Computed values

- Zn_Al point defect close to the interface of amorphous Al2O3 on amorphous In3GaZn2O8, 0.7 Å into the amorphous Al2O3 from interface 2, at a site bonded to 5 O: HSE06 (remark: one site in one model; the glass itself may hold the carrier; this method missed its lab check) vertical level above valence band of amorphous In3GaZn2O8 (charge 0 to -1) 1.09 eV, relaxation energy after the vertical transition (charge 0 to -1) 0.91 eV, mass-weighted displacement ΔQ between the charge states (0/-1) 4.2 amu^½ Å